Simulation summary

DFT-PBEsol gives CoNi3SiGe3 [Pm] a density of states within about 0.4 eV of the Fermi level of 0.339 states/eV per atom.
DFT-PBEsol predicts that the point defect Sb(Nb) in NbSi2C3 [I-4m2] (1 in 5) has a density of states within about 0.4 eV of the Fermi level of 0.276 states/eV per atom.
DFT (r2SCAN) predicts that the point defect V(As)[0] in a sheet of GeAsSe (24-atom cell) (remark: doubtful) has a work function of 4.67 eV.
DFT-PBEsol predicts that the point defect Ge(C)[0] (site 2 of 3) in SnSi4C3Ge2 [P3m1] (30-atom cell, from the pure elements) has a defect formation energy of -0.36 eV.
WC gives the MnZn(110) surface [Pm-3m] (6.2 Å film) a net moment of 1.66 μB/atom.
DFT-PBE predicts that In2BAs3 [P3m1] has a volume of 24.2 Å³/atom.
DFT (r2SCAN) predicts that the point defect N(C) (site 3 of 4) in ordered SnSi1.5Ge0.5C2 [Cm] (1 in 12) has a density of states within about 0.4 eV of the Fermi level of 0.135 states/eV per atom.
PET-MAD-S 1.6 (machine-learned potential) predicts that the Pb3Sn2S4Se(11-20) surface [R3m] (4.2 Å film) has a surface energy of 0.16 J/m2.